{"compound": "pristine GaN (10-10) facet", "system": "C atom (bonded to O and 2 C) of intact adsorbed acetylacetone (enol), coverage 1.01 per nm²", "method": "PBEsol ΔSCF on r²SCAN+rVV10 geometries", "remark": "not checked against measurements; at best metastable, as a reacted form is lower; less sure, as electrons probably drifted into a level that the hole pulls down", "C 1s binding energy shift vs. gas-phase acetylacetone (reference C bonded to O and 2 C, bond lengths to non-H atoms 1.25, 1.43 and 1.50 Å) [eV]": -1.06}
{"compound": "fluorinated MgO(111), with 13.1 F per nm²", "system": "reaction MgCl* + F* + HCl(g) → MgCl2* + HF(g) at a top Mg atom (originally bonded to 3 O and 3 F), 1.22 nm² cell", "method": "rev-vdW-DF2//r²SCAN+rVV10", "remark": "not checked against measurements; a state may be metastable", "reaction energy of ligand uptake [eV]": 0.89}
{"compound": "amorphous phase of In-Ga-Zn-O with 1:2:1 cation stoichiometry", "system": "O atom (bonded to 2 In and 1 Ga; 2.54 Å from the defect) at an O vacancy with one H 2.4 Å away (charge -1; as H on metal; the missing O was bonded to 3 Ga; the metals nearest to the vacant site are Ga at 1.4 Å, Zn at 2.0 Å, Ga at 2.3 Å, Zn at 3.0 Å and Ga at 3.2 Å)", "method": "HSE06 on r²SCAN geometries", "remark": "such values missed their lab check; a learned potential made the glass; metals trap two of the electrons, and in HSE06 such forms are almost never as stable as charge +1", "¹⁷O quadrupole coupling constant (C_Q) [MHz]": 5.59}
{"compound": "isolated Rh atom adsorbed at the B-type ledge of Al(111) (triangular microfacet geometry)", "method": "transition-state theory on PBEsol with r²SCAN+rVV10's prefactor", "remark": "the same calculation in r2SCAN+rVV10 missed its lab check on barriers; the adatom is metastable, as it's lower once it enters or rearranges the surface; the prefactor is assumed, and may be tenfold off", "per-path rate constant for adatom hopping on the terrace at 25 °C [s⁻¹]": 1.6e+09, "per-path rate constant for adatom hopping on the terrace at 100 °C [s⁻¹]": 7.3e+09, "per-path rate constant for adatom hopping on the terrace at 250 °C [s⁻¹]": 4.1e+10, "per-path rate constant for adatom hopping on the terrace at 400 °C [s⁻¹]": 1.1e+11}